Simulation summary

| Crystal | Space group | Case | Functional | Remark | Result |
|---|---|---|---|---|---|
| bixbyite indium oxide | - | interstitial beryllium (Be_i), lowest-energy structure on the migration pathway | HSE06 hybrid DFT | a rival form or path lies close; not checked against measurements | minimum principal component of the elastic dipole tensor, charge state +2, Fermi level at the valence band maximum (positive for expansion) 10.7 eV; median eigenvalue of Pij for q = +2 and EF = Ev (positive = lattice expansion) 11.0 eV; largest elastic dipole eigenvalue at charge +2, Fermi energy at the valence-band maximum (positive if the lattice expands) 14.9 eV |
| MnP-type nickel monosilicide | Pnma | chromium on the nickel site (CrNi) | RPBE | not checked against measurements | P_min, lowest principal value of the elastic dipole tensor Pij (P > 0 for expansion) -0.5 eV; intermediate eigenvalue of the elastic dipole tensor (positive for lattice expansion) 2.1 eV; highest principal component of the elastic dipole tensor, P_max (positive for expansion of the host) 5.5 eV |
| c-silicon | - | cobalt-aluminum pair (Co_i–Al_Si), lowest-energy configuration for each charge state | r2SCAN meta-GGA | - | lowest principal value of the force dipole tensor at defect charge q = 0 (positive when it dilates the crystal) 3.0 eV; middle principal value of the elastic dipole tensor Pij at q = 0 (positive = expands the crystal) 3.0 eV; maximum eigenvalue of the elastic dipole tensor Pij for q = 0 (positive = expansive) 5.7 eV |
| InGaZnO4 | P2/m | interstitial N, with its cations ordered, in the lowest form on its migration path | HSE06 hybrid DFT | a rival form or path lies close; not checked against measurements | minimum principal component of the elastic dipole tensor, charge state +3, Fermi level at the valence band maximum (positive for expansion) 10.9 eV; median eigenvalue of Pij for q = +3 and EF = Ev (positive = lattice expansion) 25.2 eV; largest elastic dipole eigenvalue at charge +3, Fermi energy at the valence-band maximum (positive if the lattice expands) 36.7 eV |
| alpha-Al2O3 | R-3c | Bi on Al's site, in its lowest form at each charge | HSE06 hybrid DFT | not checked against measurements | lowest principal value of the force dipole tensor at defect charge q = 0 (positive when it dilates the crystal) 18.3 eV; middle principal value of the elastic dipole tensor Pij at q = 0 (positive = expands the crystal) 31.8 eV; maximum eigenvalue of the elastic dipole tensor Pij for q = 0 (positive = expansive) 31.8 eV |
| monoclinic zirconia | P2_1/c | sulfur on the oxygen site (SO), lowest-energy configuration for each charge state | HSEsol | not checked against measurements | minimum principal component of the elastic dipole tensor, charge state +2, Fermi level at the valence band maximum (positive for expansion) 2.6 eV; median eigenvalue of Pij for q = +2 and EF = Ev (positive = lattice expansion) 9.3 eV; largest elastic dipole eigenvalue at charge +2, Fermi energy at the valence-band maximum (positive if the lattice expands) 17.2 eV |
| B20 cobalt monosilicide | P2_13 | silicon vacancy (VSi) | r2SCAN meta-GGA | not checked against measurements | P_min, lowest principal value of the elastic dipole tensor Pij (P > 0 for expansion) -0.4 eV; intermediate eigenvalue of the elastic dipole tensor (positive for lattice expansion) -0.4 eV; highest principal component of the elastic dipole tensor, P_max (positive for expansion of the host) 1.7 eV |
| wurtzite aluminum nitride | - | oxygen-gallium pair (ON–GaAl), lowest-energy configuration for each charge state | DD-r²SCAN | not checked against measurements | minimum principal component of the elastic dipole tensor, charge state +1, Fermi level at the valence band maximum (positive for expansion) -2.4 eV; median eigenvalue of Pij for q = +1 and EF = Ev (positive = lattice expansion) -1.9 eV; largest elastic dipole eigenvalue at charge +1, Fermi energy at the valence-band maximum (positive if the lattice expands) 7.4 eV |